Calculated properties

trigonal C$_{4}$HfMoSi$_{2}$ [P3m1, No. 156], +2% biaxial strain in the (0001) plane, other dimensions held by rev-vdW-DF2 -> computed E$_{g}$ 0.00 eV
orthorhombic AlAu$_{4}$Ti [Cmmm, No. 65] by DFT-HSE06 -> V/N 16.5 A^3/atom
CaCu2 [Imma], on the lattice of CaAu2 by DFT-r2SCAN -> lowest zone-center optical phonon frequency (negative if imaginary) -52.19 1/cm
tetragonal AuRh$_{5}$ [P4/mmm, No. 123] by DFT-r2SCAN (remark: without LO-TO splitting) -> maximum zone-center phonon frequency (no LO-TO splitting) 234 1/cm
tetragonal ordered In$_{0.5}$Al$_{0.5}$Sb$_{0.25}$As$_{0.75}$ [P$\bar{4}$m2, No. 115], -1.5% uniaxial strain along [001] by DFT-HSE06 -> V/N 26.8 A^3/atom
orthorhombic B$_{3}$V$_{2}$ [Cmcm, No. 63], +3% uniaxial strain along [100] by DFT-PBEsol (remark: without LO-TO splitting) -> maximum zone-center phonon frequency (no LO-TO splitting) 955 1/cm
monoclinic MoNbSi$_{4}$ [C2/m, No. 12], at 1.5 GPa by DFT-PBEsol -> mean density of states in a window of roughly ±0.2 eV centred on E$_{F}$ 0.278 states/eV per atom
orthorhombic C$_{4}$Hf$_{2}$MoZr [Pmmm, No. 47] by DFT-PBEsol -> lowest zone-center optical phonon frequency (negative if imaginary) 123.2 1/cm